DFT results

Br3InKTl (space group Imm2) was studied in revTPSS (remark: doubtful: it includes the strain energy of another functional's geometry), where its mixing energy relative to KTl2Br3 and KIn2Br3 in the Immm structure equals 0.143 meV atom⁻¹.